Calculated properties

HSE06 gives SrMg₆AlIn in P4mm, no. 99 a calculated energy gap of 0.0 eV. HSE12s gives the (10-11) surface of KBS2 in R-3c (10.7 Å film) a calculated energy gap of 3.5 eV. PBEsol predicts that niobium pentoxide (Nb₂O₅) in C2/m, no. 12 has a calculated energy gap of 2.6 eV. In the lab, Nb2O5 (phase not stated) shows a band gap of 3.4 eV (n-type). HSE06 predicts that a (001)-oriented film of Fe₂Pd₈Au (approximately 12 Å thick, indexed in the ordered unit cell, with Ni on the outermost Pd sites) has a calculated energy gap of 0.0 eV.